Rh3Ti2, (001)-oriented film, thickness ≈ 8 Å, Co substituted for the outermost Rh by PBEsol → DOS within ~0.2 eV of E_F 0.772 states/eV per atom, electron spin polarization in an energy window around E_F 42.65 %, maximum local spin moment 0.553 μ_B
Pt4Au, (101) film, about 10 Å thick ({531} on the underlying cubic axes) by HSE06 → DOS within ~0.2 eV of E_F 0.936 states/eV per atom
YGe in Pnma, (100) surface, 7.9 Å film by HSEsol → DOS within ~0.2 eV of E_F 0.569 states/eV per atom
Pd3NiSb8 in R-3, (0001) surface, 11.1 Å film by r2SCAN → DOS within ~0.2 eV of E_F 0.402 states/eV per atom
Ag8Cr in I4/mmm, (001) slab, 4.1 Å slab by HSE06 (remark: doubtful) → DOS within ~0.2 eV of E_F 0.364 states/eV per atom, electron spin polarization in an energy window around E_F -10.22 %
CuHf4P in P4/mcc, (101) slab, 6.0 Å slab by r2SCAN+SOC → DOS within ~0.2 eV of E_F 0.968 states/eV per atom
IrY2Si2 in P4/mbm, (100) slab, 6.4 Å slab by HISS+SOC → DOS within ~0.2 eV of E_F 0.618 states/eV per atom
TiPt7 in I4/mmm, (100) surface, 5.8 Å film by LDA → DOS within ~0.2 eV of E_F 1.111 states/eV per atom